Task: estimate the transition-state theory on optB88-vdW//r2SCAN+rVV10 (no better than guessing on published processes) result for the initial uptake of triethylaluminium with no inhibitor on clean W(110) surface versus an a-SiO₂ surface with 4.1 OH groups per nm² (precursor pressure of 10 Pa) (remark: r2SCAN+rVV10 missed its lab check on sticking probabilities; first steps on ideal surfaces, not a film's selectivity; one patch of a glass that a learned potential made; the slab has a lower form; this approach missed its lab check on selectivity; uptake on W(110) may be too high).
Answer: decadic logarithm of the uptake rate ratio r(W(110))/r(SiO₂) at 150 °C 0.0, decadic logarithm of the uptake rate ratio r(W(110))/r(SiO₂) at 250 °C 0.0 and decadic logarithm of the uptake rate ratio r(W(110))/r(SiO₂) at 350 °C 0.0